Within r2SCAN, Ce<sub>2</sub>CoIn<sub>8</sub> (space group P4/mmm, no. 123) is found to have a perceptual lightness L* of 83, a color coordinate a* of 1, a b* coordinate in CIELAB colour space of 3 and a chroma (C*<sub>ab</sub>) of 3.
Zr<sub>6</sub>Ni<sub>2</sub>N (space group C2/m, no. 12) was studied in r2SCAN, where its ε<sub>2</sub>^inter(3 eV) equals 13 and its ε<sub>2</sub>^inter(5 eV) equals 8.8.
CeScSi (space group I4/mmm, no. 139) was studied in r2SCAN, where its bulk modulus B equals 62 GPa.
BaSrMnSe<sub>3</sub> (space group Pnma, no. 62) was studied in r2SCAN+rVV10, where its slope of E<sub>g</sub> versus pressure equals -55.5 meV/GPa, its computed volume deformation potential of the band gap a<sub>V</sub> equals 2.46 eV, its computed volume deformation potential of the minimum direct band gap equals 2.46 eV, its logarithmic derivative of the magnetic moment with respect to volume equals 0.11 and its hydrostatic bulk modulus equals 44.3 GPa.